hybrid DFT (HSE06) predicts that a pair made of B on the Si site and a N monovacancy in sinoite (disilicon dinitride oxide) (remark: B_Si–v_N(+2) can rearrange into a lower defect; B_Si–v_N can rearrange into a lower defect; shallow levels aren't counted) has a highest stable charge of 2 e. hybrid DFT (HSE06) predicts that a pair made of Al on the Zr site and Ti on the Hf site in monoclinic ordered Hf0.5Zr0.5O2 (space group Pc) (modeled as an ordered alloy) (remark: the host may rearrange around Al_Zr–Ti_Hf(+2); shallow levels aren't counted) has a highest stable charge of 2 e. hybrid DFT (HSE06) predicts that C on B's site next to Mg on B's site in BN (space group F-43m) (remark: shallow levels aren't counted) has a highest stable charge of 1 e and a lowest stable charge of -2 e. hybrid DFT (HSE06) gives a pair made of Al on the Si site and B on the Si site in 4H-silicon carbide (space group P63mc) (remark: shallow levels aren't counted) a highest stable charge of 0 e and a lowest stable charge of -2 e. hybrid DFT (HSE06) gives Ti on Mg's site next to a vacancy of O in MgO (space group Fm-3m) (remark: Ti_Mg–v_O(+4) may not be converged; shallow levels aren't counted) a highest stable charge of 4 e. hybrid DFT (HSE06) gives a pair made of Mn on the Ga site and O on the N site in hexagonal gallium nitride (remark: shallow levels aren't counted) a highest stable charge of 2 e and a lowest stable charge of 0 e. hybrid DFT (HSE06) gives a pair made of Ge on the Y site and a native O interstitial in cubic yttrium oxide (remark: the host may rearrange around Ge_Y–O_i(+3); shallow levels aren't counted) a highest stable charge of 3 e. hybrid DFT (HSE06) predicts that a pair made of Nb on the Zr site and a native O interstitial in monoclinic zirconia (remark: shallow levels aren't counted) has a highest stable charge of 2 e. hybrid DFT (HSE06) gives a Ti monovacancy in anatase titanium dioxide (remark: the host may rearrange around v_Ti(0); shallow levels aren't counted) a highest stable charge of 0 e. hybrid DFT (HSE06) predicts that B on Al's site next to O on N's site in wurtzite AlN (space group P63mc) (remark: shallow levels aren't counted) has a highest stable charge of 1 e and a lowest stable charge of -1 e. hybrid DFT (HSE06) gives a pair made of a substitutional S impurity and a substitutional Sb impurity in diamond cubic silicon (space group Fd-3m) (remark: shallow levels aren't counted) a highest stable charge of 1 e and a lowest stable charge of 0 e. hybrid DFT (HSE06) predicts that interstitial H in zinc-blende GaSb (space group F-43m) (remark: shallow levels aren't counted) has a highest stable charge of 1 e. hybrid DFT (HSE06) gives a pair made of Be on the Ga site and Be on the Ga site in monoclinic gallium oxide (remark: the host may rearrange around Be_Ga–Be_Ga(+2); shallow levels aren't counted) a highest stable charge of 2 e. hybrid DFT (HSE06) gives a germanium–oxygen divacancy in rutile germanium dioxide (space group P42/mnm) (remark: v_Ge–v_O(+2) can rearrange into a lower defect; the host may rearrange around v_Ge–v_O(+2); a lower state of v_Ge–v_O(+2) may be missing; v_Ge–v_O can rearrange into a lower defect; shallow levels aren't counted) a highest stable charge of 2 e. hybrid DFT (HSE06) predicts that Mg on Al's site next to Zn on Al's site in α-Al2O3 (space group R-3c) (remark: shallow levels aren't counted) has a highest stable charge of 1 e and a lowest stable charge of -2 e. hybrid DFT (HSE06) predicts that a pair made of a substitutional B impurity and a substitutional Mg impurity in cubic C (carbon) (space group Fd-3m) (remark: shallow levels aren't counted) has a highest stable charge of 1 e and a lowest stable charge of -2 e.